First-principles data

* amorphous In-Ga-Zn oxide (In:Ga:Zn = 4:1:1), Ga atom (bonded to 4 O; to 5 O without the defect; 2.00 Å from the defect) at an O vacancy (charge 0; the missing O was bonded to 1 In and 2 Ga; nearest metals Ga at 1.4 Å, In at 1.9 Å, Ga at 2.0 Å, In at 3.5 Å and In at 3.6 Å): r2SCAN (remark: such values missed their lab check; a learned potential made the glass; the sign means little, as η is near 1) ⁷¹Ga NMR quadrupolar coupling parameter C_Q -20.8 MHz, EFG asymmetry parameter η 0.96
* amorphous InGaZnO4, Ga atom (bonded to 4 O at 1.79 to 1.89 Å), defect-free, quenched sample 1: r2SCAN (remark: such values missed their lab check; a learned potential made the glass) ⁷¹Ga NMR quadrupolar coupling parameter C_Q 16.4 MHz, EFG asymmetry parameter η 0.63
* amorphous ternary oxide containing gallium and zinc in a mole ratio of 1 to 1, Ga atom (with a share of the trapped electrons; neighbours O at 1.82, 1.87 and 1.99 Å; nearest metal Zn at 2.62 Å; 1.5 Å from the defect) at an O vacancy holding one H (charge -1; as H on metal; the missing O was bonded to 1 Ga and 3 Zn; nearest metals Ga at 1.5 Å, Zn at 1.7 Å, Zn at 1.8 Å, Zn at 2.0 Å and Ga at 3.3 Å): r2SCAN (remark: such values missed their lab check; a learned potential made the glass; metals trap two of the electrons, and in HSE06 such forms are almost never as stable as charge +1) ⁷¹Ga NMR quadrupolar coupling parameter C_Q 25.8 MHz, EFG asymmetry parameter η 0.29
* amorphous Ga₂O₃ (a-Ga₂O₃), Ga atom (bonded to 6 O; to 5 O without the defect; 3.56 Å from the defect) at interstitial H (charge -1; as a hydroxyl; nearest metals Ga at 2.4 Å, Ga at 2.4 Å, Ga at 2.8 Å, Ga at 3.2 Å and Ga at 3.4 Å): r2SCAN (remark: such values missed their lab check; a learned potential made the glass; metals trap two of the electrons, and in HSE06 such forms are almost never as stable as charge +1; includes a lasting rearrangement of the glass) ⁷¹Ga NMR quadrupolar coupling parameter C_Q 6.8 MHz, EFG asymmetry parameter η 0.88
* amorphous In-Ga-Zn oxide (In:Ga:Zn = 1:4:1), Ga atom (bonded to 4 O; 3.71 Å from the defect) at interstitial H (charge -1; as a hydroxyl; nearest metals Ga at 2.6 Å, In at 2.7 Å, In at 2.8 Å, In at 2.9 Å and Zn at 2.9 Å): r2SCAN (remark: such values missed their lab check; a learned potential made the glass; metals trap two of the electrons, and in HSE06 such forms are almost never as stable as charge +1; includes a lasting rearrangement of the glass) ⁷¹Ga NMR quadrupolar coupling parameter C_Q -17.5 MHz, EFG asymmetry parameter η 0.81
* amorphous ternary oxide containing indium and gallium in a mole ratio of 1 to 1, Ga atom (neighbours O at 1.90, 1.96, 1.99 and 2.17 Å; H at 1.67 Å; nearest metal Ga at 3.05 Å; 1.67 Å from the defect) at an O vacancy holding one H (charge +1; as H on metal; the missing O was bonded to 1 In and 2 Ga; nearest metals Ga at 1.8 Å, Ga at 2.2 Å, In at 2.5 Å, Ga at 2.8 Å and In at 3.6 Å): r2SCAN (remark: such values missed their lab check; a learned potential made the glass) ⁷¹Ga NMR quadrupolar coupling parameter C_Q 16.7 MHz, EFG asymmetry parameter η 0.83
* amorphous In-Ga-Zn oxide (In:Ga:Zn = 4:2:3), Ga atom (neighbours O at 1.82, 1.85 and 1.92 Å; H at 1.60 Å; nearest metal Zn at 2.84 Å; 1.6 Å from the defect) at an O vacancy holding one H (charge -1; as H on metal; the missing O was bonded to 1 In, 1 Ga and 2 Zn; nearest metals Ga at 1.7 Å, Zn at 2.1 Å, In at 2.5 Å, Zn at 2.9 Å and Zn at 3.5 Å): LAK on r2SCAN geometries (remark: such values missed their lab check; a learned potential made the glass; it may ionize in a larger cell; metals trap two of the electrons, and in HSE06 such forms are almost never as stable as charge +1) ⁷¹Ga NMR quadrupolar coupling parameter C_Q 22.9 MHz, EFG asymmetry parameter η 0.62
* amorphous multicomponent oxide with In, Ga and Zn cations in a mole ratio of 1:3:2, Ga atom (bonded to 4 O; 2.59 Å from the defect) at an O vacancy (charge 0; the missing O was bonded to 1 In, 1 Ga and 1 Zn; nearest metals Zn at 1.7 Å, In at 2.0 Å, Ga at 2.6 Å, Zn at 3.2 Å and Ga at 3.6 Å): r2SCAN (remark: such values missed their lab check; a learned potential made the glass) ⁷¹Ga NMR quadrupolar coupling parameter C_Q 19.8 MHz, EFG asymmetry parameter η 0.88
* amorphous ternary oxide containing gallium and zinc in a mole ratio of 5 to 1, Ga atom (bonded to 5 O; 3.71 Å from the defect) at interstitial H (charge +1; as a hydroxyl; nearest metals Ga at 2.4 Å, Ga at 2.6 Å, Ga at 2.6 Å, Ga at 2.8 Å and Ga at 3.4 Å): LAK on r2SCAN geometries (remark: such values missed their lab check; a learned potential made the glass; includes a lasting rearrangement of the glass) ⁷¹Ga NMR quadrupolar coupling parameter C_Q 23.7 MHz
* amorphous In-Ga oxide (In:Ga = 1:5), Ga atom (bonded to 4 O at 1.85 to 1.89 Å) (the higher in coupling of 2 such), defect-free, quenched sample 2: r2SCAN (remark: such values missed their lab check; a learned potential made the glass) ⁷¹Ga NMR quadrupolar coupling parameter C_Q 20.9 MHz, EFG asymmetry parameter η 0.67
* amorphous multicomponent oxide with In, Ga and Zn cations in a mole ratio of 2:1:1, Ga atom (bonded to 5 O; to 6 O without the defect; 2.80 Å from the defect) at interstitial H (charge -1; as a hydroxyl; nearest metals Ga at 2.4 Å, Ga at 2.7 Å, In at 2.7 Å, Ga at 2.8 Å and Ga at 3.1 Å): LAK on r2SCAN geometries (remark: such values missed their lab check; a learned potential made the glass; the structure isn't a minimum in HSE06; it may ionize in a larger cell; metals trap two of the electrons, and in HSE06 such forms are almost never as stable as charge +1) ⁷¹Ga NMR quadrupolar coupling parameter C_Q -17.2 MHz
* amorphous multicomponent oxide with In, Ga and Zn cations in a mole ratio of 1:2:1, Ga atom (bonded to 4 O at 1.85 to 1.89 Å), no defects, quench #2: r2SCAN with semicore states (remark: such values missed their lab check; a learned potential made the glass) ⁷¹Ga NMR quadrupolar coupling parameter C_Q 15.4 MHz
* amorphous multicomponent oxide with In, Ga and Zn cations in a mole ratio of 2:3:1, Ga atom (bonded to 5 O; 2.66 Å from the defect) at interstitial H (charge +1; as a hydroxyl; nearest metals Ga at 2.4 Å, Ga at 2.7 Å, In at 2.7 Å, Zn at 2.8 Å and Ga at 2.9 Å): LAK on r2SCAN geometries (remark: such values missed their lab check; a learned potential made the glass) ⁷¹Ga NMR quadrupolar coupling parameter C_Q -22.8 MHz
* amorphous multicomponent oxide with In, Ga and Zn cations in a mole ratio of 2:1:3, Ga atom (bonded to 4 O; to 5 O without the defect; 2.38 Å from the defect) at an O vacancy (charge 0; the missing O was bonded to 2 In, 1 Ga and 1 Zn; nearest metals In at 1.9 Å, In at 2.2 Å, Ga at 2.4 Å, Zn at 3.0 Å and Zn at 3.4 Å): LAK on r2SCAN geometries (remark: such values missed their lab check; a learned potential made the glass; includes a lasting rearrangement of the glass) ⁷¹Ga NMR quadrupolar coupling parameter C_Q 23.9 MHz